DFT results

At the r²SCAN+rVV10 level, aniline adsorbed on α-cristobalite SiO2(101) with 4.9 F per nm² (coverage 0.61 per nm², intact) (remark: not checked against measurements) shows a binding energy to the surface (negative if bound) of -0.49 eV. At the rev-vdW-DF2//r²SCAN+rVV10 level, H2Se adsorbate on Si(111) with a complete Si–H termination layer (coverage 0.87 per nm², intact) (remark: not checked against measurements) shows a binding energy to the surface (negative if bound) of -0.13 eV. At the HSE06-D3//r²SCAN+rVV10 level, Hf(OtBu)4 adsorbed on hydroxylated α-Al2O3(0001), with 15.3 bridging OH per nm² (coverage 0.73 per nm², intact) (remark: not checked against measurements) shows a binding energy to the surface (negative if bound) of -1.26 eV. At the RPBE-D3//r²SCAN+rVV10 level, SiMe4 adsorbed on amorphous HfO2 with 6.7 OH per nm² (coverage 0.84 per nm², intact) (remark: not checked against measurements; one small patch, and a learned potential made the glass) shows a binding energy to the surface (negative if bound) of -0.75 eV. According to r²SCAN+rVV10, EtNH2 adsorbed on bare Mo(110) (coverage 0.89 per nm², intact) (remark: this method missed its lab check) has a binding energy to the surface (negative if bound) of -1.46 eV. At the vdW-DF2 level, CO2 on O-precovered Ru(0001) (quarter monolayer, hcp hollows, 2×2 periodicity) (coverage 0.99 per nm², intact) (remark: not checked against measurements) shows a binding energy to the surface (negative if bound) of -0.27 eV.